Calculated properties

| Compound | Symmetry | System | Functional | Remark | Magnetic moment [μB/atom] |
|---|---|---|---|---|---|
| CrTiSiC3 | No. 156 | on the lattice of WTiSiC3 | WC | - | 0.3 |
| Ti2ZrMoSe8 | No. 12 | -1.5% biaxial strain in the (100) plane | HISS | - | 0.2 |
| Co7RhNi2 | No. 156 | - | r2SCAN | - | 1.5 |
| SrFe2Se6 | No. 162 | at 1.5 GPa | PBEsol+SOC | doubtful: the cells may differ in a second way, such as a distortion that only some of them made, so their differences needn't come from the stated change | 0.2 |
| Hf2VRu | No. 123 | - | TM | not the ground state | 0.6 |
| Fe3CuPtNi7 | No. 47 | - | BEEF-vdW | - | 1.1 |
| V2Ti2O7 | No. 227 | - | PBEsol+SOC | - | 0.4 |
| Ba2FeNbO6 | P4/mmm | started as Cm | HSEsol | - | 0.5 |
| TiNiCo2 | No. 123 | at 7.5 GPa | LDA | - | 0.2 |
| Pd2Co3Ni2 | R3m | -3% biaxial strain in the (11-20) plane, other dimensions held | r2SCAN | - | 1.1 |
| Sm4SbSe3 | No. 139 | -2% biaxial strain in the (001) plane | HSE06 | doubtful: the cells may be in different spin or electronic states, so their differences needn't come from the stated change | 2.9 |
| FeGaAl | No. 47 | - | LDA | - | 0.0 |
| Ag2CoGeSe4 | No. 31 | spins parallel | rev-vdW-DF2 | - | 0.3 |
| FeCoGa | P63/mmc | - | PBEsol+SOC | - | 1.1 |
| Fe4PdAl5 | No. 123 | - | r2SCAN | - | 0.3 |
| Zr2VAl3 | R-3m | spins ferromagnetic | LDA | - | 0.0 |